bare W(100) slab, one impact of a neutral 25 eV He atom, incidence: normal, impact parameters: 1.21 Å and 1.58 Å (two first-layer W atoms), slab temperature: 0 K, depth origin: topmost host atom, positive downward by r2SCAN molecular dynamics (remark: one trajectory, not a mean) -> nearest-neighbor distance of the projectile at t = 0.4 fs 3.49 angstrom, nearest-neighbor distance of the projectile at t = 2.3 fs 2.89 angstrom, nearest-neighbor distance of the projectile at t = 4.1 fs 2.31 angstrom, nearest-neighbor distance of the projectile at t = 6 fs 1.79 angstrom, nearest-neighbor distance of the projectile at t = 8 fs 1.39 angstrom, nearest-neighbor distance of the projectile at t = 10.3 fs 1.35 angstrom
GaN(0001), with three Cl for every four top Ga atoms, one impact of a neutral 35 eV Ar atom, incident along the normal, on a line that passes 1.42 Å from Cl 1.8 Å above the top and 0.16 Å from Ga 0.1 Å below the top, slab at 0 K, depths below the host's highest atom, negative above it by r2SCAN molecular dynamics (remark: one trajectory, not a mean) -> nearest-neighbor distance of the projectile at t = 34.6 fs 1.73 angstrom, nearest-neighbor distance of the projectile at t = 39.3 fs 1.65 angstrom, nearest-neighbor distance of the projectile at t = 58.1 fs 2.14 angstrom, nearest-neighbor distance of the projectile at t = 108.5 fs 2.41 angstrom, nearest-neighbor distance of the projectile at t = 147.5 fs 2.96 angstrom, nearest-neighbor distance of the projectile at t = 172.2 fs 3.79 angstrom
bare Al(100) slab, one impact of a neutral 25 eV Ar atom, impact along the surface normal, target point offset 0.1 Å from the highest Al, initial lateral distances 0.10 Å to top Al and 1.90 Å to subsurface Al (2.1 Å deep), substrate temperature 0 K, depths referenced to the highest host atom, positive inward by r2SCAN molecular dynamics (remark: one trajectory, not a mean) -> nearest-neighbor distance of the projectile at t = 1.2 fs 3.87 angstrom, nearest-neighbor distance of the projectile at t = 7.1 fs 3.22 angstrom, nearest-neighbor distance of the projectile at t = 13 fs 2.58 angstrom, nearest-neighbor distance of the projectile at t = 19.1 fs 1.95 angstrom, nearest-neighbor distance of the projectile at t = 26 fs 1.51 angstrom, nearest-neighbor distance of the projectile at t = 27.5 fs 1.53 angstrom
clean Si(100)-p(2×2) with buckled dimers, one impact of a neutral 25 eV Xe atom, incident at 90° to the surface plane, undeflected path 1.79 and 0.84 Å from Si atoms at the top and 1.4 Å below it, respectively, target temperature 0 K, depth increasing inward from the highest host atom by r2SCAN molecular dynamics (remark: one trajectory, not a mean) -> nearest-neighbor distance of the projectile at t = 1.3 fs 4.17 angstrom, nearest-neighbor distance of the projectile at t = 11.6 fs 3.62 angstrom, nearest-neighbor distance of the projectile at t = 22.3 fs 3.09 angstrom, nearest-neighbor distance of the projectile at t = 33.2 fs 2.66 angstrom, nearest-neighbor distance of the projectile at t = 44.5 fs 2.41 angstrom, nearest-neighbor distance of the projectile at t = 56.5 fs 2.36 angstrom
fluorinated monoclinic HfO2(-111), with 18.3 F per nm², one impact of a neutral 50 eV Ar atom, incident along the normal, aimed at a point 0.1 Å from the highest atom, which is F, on a line that passes 0.08 Å from F 1.8 Å above the top and 0.69 Å from Hf at the top, slab at 0 K, depths below the host's highest atom, negative above it by r2SCAN molecular dynamics (remark: one trajectory, not a mean) -> nearest-neighbor distance of the projectile at t = 0.8 fs 3.22 angstrom, nearest-neighbor distance of the projectile at t = 5 fs 2.57 angstrom, nearest-neighbor distance of the projectile at t = 9.2 fs 1.93 angstrom, nearest-neighbor distance of the projectile at t = 13.7 fs 1.40 angstrom, nearest-neighbor distance of the projectile at t = 17.1 fs 1.30 angstrom, nearest-neighbor distance of the projectile at t = 22.4 fs 1.54 angstrom
amorphous SiO2 with 2.1 OSiMe3 and 2.1 OH per nm², one impact of a neutral 50 eV Ar atom, incident along the normal, on a line that passes 1.65 Å from H 1.5 Å above the top and 0.92 Å from O 1.2 Å below the top, slab at 0 K, depths below the host's highest atom, negative above it by r2SCAN molecular dynamics (remark: one trajectory, not a mean; a learned potential made the glass) -> nearest-neighbor distance of the projectile at t = 26.2 fs 1.72 angstrom, nearest-neighbor distance of the projectile at t = 29.8 fs 1.58 angstrom, nearest-neighbor distance of the projectile at t = 73.1 fs 2.19 angstrom, nearest-neighbor distance of the projectile at t = 162.6 fs 2.70 angstrom, nearest-neighbor distance of the projectile at t = 278.9 fs 3.21 angstrom, nearest-neighbor distance of the projectile at t = 393.7 fs 3.35 angstrom
uncovered TiN(100) substrate, one impact of a neutral 15 eV Ar atom, 0° incidence, targeted 0.1 Å from the highest atom, which is N, passing 0.10 Å from N level with the top and 0.10 Å from Ti 2.2 Å under the top, 0 K slab, z positive into the surface from the host's highest atom by r2SCAN molecular dynamics (remark: one trajectory, not a mean) -> nearest-neighbor distance of the projectile at t = 67.3 fs 2.86 angstrom, nearest-neighbor distance of the projectile at t = 81.2 fs 3.31 angstrom, nearest-neighbor distance of the projectile at t = 93.8 fs 3.33 angstrom, nearest-neighbor distance of the projectile at t = 107.2 fs 3.33 angstrom, nearest-neighbor distance of the projectile at t = 120.3 fs 3.71 angstrom
Mo(110)-(2×1)-O, 0.5 ML O in threefold hollow sites, one impact of a neutral 15 eV Ar atom, normal incidence (polar angle 0°), impact parameter 0.1 Å to the highest atom (O), 0.10 Å to O 1.1 Å above the top and 1.65 Å to Mo at the top, slab temperature 0 K, depths below the host's topmost atom, negative above by r2SCAN molecular dynamics (remark: one trajectory, not a mean) -> nearest-neighbor distance of the projectile at t = 94.7 fs 2.95 angstrom, nearest-neighbor distance of the projectile at t = 115.7 fs 3.40 angstrom, nearest-neighbor distance of the projectile at t = 136.7 fs 3.84 angstrom, nearest-neighbor distance of the projectile at t = 157.7 fs 4.24 angstrom
bare Cu(111) slab, one impact of a neutral 50 eV Ar atom, θ$_{i}$ = 30° from the normal, impact parameters b$_{1}$ = 0.44 Å and b$_{2}$ = 1.77 Å (both top-layer Cu), T$_{s}$ = 0 K, depth = 0 at the topmost host atom, negative above by r2SCAN molecular dynamics (remark: one trajectory, not a mean) -> nearest-neighbor distance of the projectile at t = 0.8 fs 4.02 angstrom, nearest-neighbor distance of the projectile at t = 5 fs 3.55 angstrom, nearest-neighbor distance of the projectile at t = 9.2 fs 3.00 angstrom, nearest-neighbor distance of the projectile at t = 13.4 fs 2.36 angstrom, nearest-neighbor distance of the projectile at t = 17.7 fs 1.74 angstrom, nearest-neighbor distance of the projectile at t = 22.5 fs 1.26 angstrom
F-bearing amorphous Al$_{2}$O$_{3}$, rearranged, one impact of a neutral 5 eV H atom, θ = 0° from the surface normal, impact parameter b = 1.32 Å (F, height 0.7 Å) and 1.45 Å (Al, depth 0.5 Å), T$_{slab}$ = 0 K, depth = 0 at the topmost host atom, negative above by r2SCAN molecular dynamics (remark: one trajectory, not a mean; a learned potential made the glass) -> nearest-neighbor distance of the projectile at t = 13.6 fs 0.97 angstrom, nearest-neighbor distance of the projectile at t = 14.8 fs 0.90 angstrom, nearest-neighbor distance of the projectile at t = 19.1 fs 1.61 angstrom, nearest-neighbor distance of the projectile at t = 23.7 fs 1.82 angstrom, nearest-neighbor distance of the projectile at t = 32.5 fs 1.49 angstrom, nearest-neighbor distance of the projectile at t = 37.2 fs 2.66 angstrom